Computed values

When an F atom (bonded to Mo, and to Al of the surface) of intact adsorbed MoF6 on amorphous Al2O3 surface at a coverage of 7.2 OH per nm² (surface coverage 0.90 nm⁻²) is calculated with r2SCAN ΔSCF on r2SCAN+rVV10 geometries (remark: not checked against measurements; one small patch, and a learned potential made the glass; the surface is metastable, as it has a lower form; includes a rearrangement of the slab; at best metastable, as a reacted form is lower; a bond of the surface opens), the F 1s XPS chemical shift referenced to the F atom bonded to Mo in the free MoF6 molecule is -2.75 eV, the F 1s XPS shift due to initial-state effects, relative to Mo-bound F in MoF6 vapor is -2.36 eV and the F 1s final-state shift (screening part only) vs. Mo-bonded F in MoF6(g) is -0.39 eV.
We ran HSE06 ΔSCF on r2SCAN+rVV10 geometries on an F atom (in F5W; bonded to W, and to Ga of the surface) of the adsorbed product of the step O-H* + WF6 → O-WF5* + HF on amorphous InGaZnO4 with 6.9 OH per nm² (coverage 0.86 per nm²) (remark: not checked against measurements; one small patch, and a learned potential made the glass; the surface is metastable, as it has a lower form; the product may have lower forms) and found that its F 1s XPS chemical shift referenced to the F atom bonded to W in the free WF6 molecule is -2.95 eV.
We ran PBEsol ΔSCF on r2SCAN+rVV10 geometries on an F atom (bonded to Ir of the surface) of adsorbed atomic F on bare Ir(111) (coverage 0.98 per nm²) (remark: not checked against measurements) and found that its F 1s binding energy plus the adsorbate-free surface's work function minus the 1s binding energy of F bonded to H in gaseous HF is -6.71 eV.
When F on O's site next to Si on Hf's site in monoclinic HfO2 [P21/c] (charge +1, on the O site with 3 Hf at 2.04 to 2.14 Å, atom: F with 2 Hf at 2.12 to 2.22 Å, 3 O at 2.54 to 2.75 Å and 1 Si at 2.57 Å, part of the defect) is calculated with PBEsol ΔSCF on r2SCAN geometries (remark: such values missed their lab check, which had only other elements), the F 1s core-level binding energy shift relative to substitutional F on the O site in charge state +1 is -1.06 eV.
When an F atom (bonded to 3 Ru of the surface; one of 3 alike) of reacted ClF3 (split into Cl (on Ru) and 3 × F (on Ru)) on bare Ru(0001) (coverage 0.99 per nm²) is calculated with PBEsol ΔSCF on r2SCAN+rVV10 geometries (remark: not checked against measurements; other products may be lower), the F 1s XPS chemical shift (work function of the adsorbate-free surface added) from the average of the chemically distinct F atoms bonded to Cl in gas-phase ClF3 is -4.66 eV.
When an F atom (in CHF2; bonded to C; one of 2 alike) of reacted CF2 (turned into CHF2 (with H from the slab, on C)) on α-cristobalite SiO2(101) with 2.4 OSiMe3 and 2.4 OH per nm² (coverage 0.61 per nm²) is calculated with PBEsol ΔSCF on r2SCAN+rVV10 geometries (remark: not checked against measurements; one of several forms of this termination; other products may be lower), the F 1s XPS chemical shift referenced to the F atom bonded to C in the free CF2 molecule is -3.39 eV.
When Zn on Si's site next to interstitial F in diamond cubic Si [Fd-3m] (charge -1, atom: F with 1 Si at 1.63 Å and 1 Zn at 2.06 Å, part of the defect) is calculated with PBEsol ΔSCF on r2SCAN geometries (remark: such values missed their lab check, which had only other elements; one k-point can split like atoms by about 0.3 eV), the F 1s XPS chemical shift vs. interstitial F (q = +1) is -2.16 eV.